Calculated properties

With HSE06, we obtain for chalcopyrite ZnSnP2 in I-42d a heat of formation of -0.26 eV atom⁻¹. Experiment gives it a formation enthalpy of -86.6 kJ/mol, or -0.224 eV/atom.
With r²SCAN+rVV10, we obtain for SmInS3 in R3c (remark: 4f moments left out) a net magnetic moment μ of 0.00 μ_B/atom.
With r2SCAN, we obtain for a (0001)-oriented Ti4AlC3 surface in P6_3/mmc an E_surf of 2.13 J/m².
Calculations on CdSiP2 chalcopyrite with HSE06+D3 yield a calculated minimum direct band gap of 1.92 eV, a calculated band gap including spin-orbit coupling of 1.92 eV, a theoretical density of 4.11 g cm⁻³ and a decomposition energy ΔEd (compound minus competing phases) of -58 meV atom⁻¹. Experiment gives CdSiP2 (I-42d) a smallest direct gap of 2.71 eV (chalcopyrite, 90 K, thermoreflectance), a band gap of 2.2 eV (chalcopyrite, 0 K) and a density of 4 g/cm³ (chalcopyrite).
With r2SCAN, we obtain for Ta8Ru in I4/mmm a surface energy for the energetically favored orientation and termination of 2.60 J/m².
Calculations on hcp Mo with r2SCAN yield a heat of formation of 0.50 eV atom⁻¹.
Calculations on GdMo16O44 in R-3 with r2SCAN (remark: the magnetic order is undecided) yield a net magnetic moment μ of 0.13 μ_B/atom.
With r2SCAN, we obtain for a (111)-oriented rock-salt BaO surface in Fm-3m (on: cation) (remark: with the H2O and NH3 split) an E_ads(H2O) − E_ads(NH3) on a metal or metalloid ion of -0.98 eV.
With r²SCAN+rVV10, we obtain for LiF a theoretical density of 2.75 g cm⁻³ and a cohesive energy Ec of 4.46 eV atom⁻¹. In experiments on LiF (Fm-3m), the density is 2.6 g/cm³ (rock-salt) and the cohesive energy is 4.42 eV per atom (NaCl type).
With r2SCAN, we obtain for Ti3Nb3Sn2 in R32 a maximum local magnetic moment of 0.34 μ_B, a μ_0M_s of 0.14 T, a magnitude of the spin polarisation P at the Fermi energy of 9 % and an energy of the lowest non-ferromagnetic order relative to the ferromagnetic state of 5 meV per magnetic atom.
With the study of a defect (r²SCAN, against HSE06's band edges), we obtain for Pd on Ge's site in MgGeAs2 in I-42d a defect formation energy at mid-gap under the most favorable growth conditions of 2.49 eV.
Calculations on Y6C3I2 in C2/m with r2SCAN yield a cell volume per atom of 23.8 Å³/atom.